| Formula | Space group | Theory | Elastic tensor component C44 [GPa] | Polycrystalline Poisson's ratio ν (Hill average) | Longitudinal sound velocity vl (polycrystalline) [km/s] | Transverse sound velocity vt of the polycrystalline aggregate [km/s] | Debye temperature from elastic constants [K] | experiment |
|---|---|---|---|---|---|---|---|---|
| ferroelectric LiTaO3 | R3c | MACE-MPA-0 (machine-learned potential) | 86.94 | 0.213 | 5.638 | 3.404 | 505.8 | C44 = 94 GPa (single crystal, 298 K), Poisson's ratio = 0.207 (trigonal, 298 K, Hill average of single-crystal elastic constants), longitudinal speed of sound = 6.19 km/s (acoustic velocity for backward Brillouin scattering), transverse speed of sound = 3.6 km/s, Debye temperature = 452 K (single crystal, diffraction) |
| Sc3PtAu2 | P4/mmm | MACE-MPA-0 (machine-learned potential) | 48.82 | 0.322 | 3.803 | 1.951 | 243.4 | - |